Calculations on La6MoO12 (lanthanum molybdenum oxide) (R-3, #148) with r²SCAN+D3(BJ) yield a lowest zone-center optical phonon frequency (negative if imaginary) of 85.18 cm^-1, a mean clamped-ion dielectric constant of 4.595, a polarization-averaged long-wavelength refractive index of 2.143 and a Δn (n_e − n_o) of -0.071. Calculations on Fe4CuAl5 intermetallic (P4/mmm, #123) with EAM (force field) yield a lowest zone-center optical phonon frequency (negative if imaginary) of 73.06 cm^-1.